DFT results

Task: estimate the HSE06 result for Ca2Ti3O8 [R-3m].
Answer: calculated min. direct gap 4.33 eV

Q: What does r²SCAN give for the Ba-Pd-Au compound Ba₂Pd₂Au [Cmcm, no. 63]?
A: The ρ_calc is 7.88 g/cm3, the atomisation energy per atom is 3.79 eV/atom and the N(E_F) is 0.364 per eV per atom.

Task: estimate the r²SCAN+rVV10 result for indium bismuth antimonide (InBi₃Sb₆) [R-3m, no. 166].
Answer: heat of formation 0.0 eV/atom

Q: What does r²SCAN+U give for gallium molybdenum oxide (GaMoO₄) [I4₁md, no. 109]?
A: The r2SCAN+U BTE phonon MFP at 50% thermal conductivity accumulation at 300 K is 40.0 nm and the 4-phonon to total scattering rate ratio τ_4ph⁻¹/τ_tot⁻¹ for heat-carrying modes (phonon BTE, r2SCAN+U, 300 K) is 3.9 %.